| Formula | Symmetry | System | Method | Remark | Electron work function [eV] |
|---|---|---|---|---|---|
| HfRhPdSn | F-43m | (110) surface, 6.9 Å film | hybrid DFT (HSE06) | - | 4.1 |
| Y-Pd-Au-Ag compound YPdAuAg | I-4m2, #119 | (100) face, 6.2-Å-thick slab | r2SCAN+SOC | - | 3.8 |
| La-Pt-Au-Al compound LaPtAuAl2 | - | (100) slab, slab thickness of about 9 Å, surface indexed in the ordered cell | DFT (r2SCAN) | - | 3.9 |
| AuAsTe(010) | P-1, #2 | 10.7-Å-thick slab | MS-PBEl | - | 4.1 |
| NbVC (niobium vanadium carbide) | C2/m, #12 | (010) face, 6.0-Å-thick slab | r2SCAN+D3(BJ)-ATM | - | 3.3 |
| ScHfN | P3m1 | (11-20) surface, 8.0 Å film | optB88-vdW | - | 3.3 |
| ordered MoSe0.5Te1.5 | - | freestanding sheet | DFT (r2SCAN) | doubtful | 4.6 |
| Ti-Nb-Sn compound TiNb2Sn | F-43m, #216 | (110) face, 7.0-Å-thick slab | DFT (PBEsol) | - | 4.4 |